First-principles data

GFN1-xTB (tight binding) gives Pb3ZnTe4 (space group P-43m) (remark: without LO-TO splitting) a highest zone-center phonon frequency of 152 cm-1.
N12-SX gives AuS (space group P2_1/c, monoclinic) a calculated band gap of 1.06 eV.
MACE-MPA-0 (machine-learned potential) gives Ba2NiAl (space group R3m, rhombohedral) a volume of 39.3 Å³/atom.
optB86b-vdW predicts that V3C (space group Cmcm) has a calculated band gap of 0.00 eV.
PBEsol+DMFT predicts that Cs2NbBr6 (space group C2/m, monoclinic) (with the lattice vectors of Tl2NbBr6) has a largest lasting moment of a d shell in the paramagnet of 0.927 μB and a largest instantaneous moment of a d shell of 1.679 μB.
r2SCAN meta-GGA gives TiFe2Al (space group P4/mmm) a lowest optical phonon at the zone centre (negative if imaginary) of 202.4 cm⁻¹.
PET-OMat-S (machine-learned potential) gives AlSb (space group Cmcm, orthorhombic) an elastic Debye temperature of 170.1 K. Measurements on AlSb (F-43m) find a Debye temperature of 292 K.
WC predicts that HoSe (space group I4/mmm, tetragonal) (ε_[100] = +2%, uniaxial) has a calculated band gap of 0.00 eV.
MACE-MPA-0 (machine-learned potential) predicts that CrNi6P (space group P4/mmm, tetragonal) has a shear modulus (Hill average) of 82.27 GPa, a Young's modulus (Hill average) of 217.4 GPa, an elastic constant C11 of 279.8 GPa, an elastic constant C12 of 150.2 GPa, an elastic constant C13 of 169.3 GPa and an elastic constant C33 of 292.8 GPa.
DFT-LDA predicts that Nb2PtAl3 (space group R-3m) has a density of states within about 0.2 eV of the Fermi level of 0.499 states/eV per atom.
AM05 predicts that SrScS2 (space group P4/mmm, tetragonal) has a density of states within about 0.4 eV of the Fermi level of 0.487 states/eV per atom.
v2-sregTM gives MnMo7 (space group P4/mmm, tetragonal) (+1.6% (100) biaxial strain, out-of-plane dimension fixed) a density of states within about 0.2 eV of the Fermi level of 0.758 states/eV per atom and a spin polarisation near the Fermi level of 27.52 %.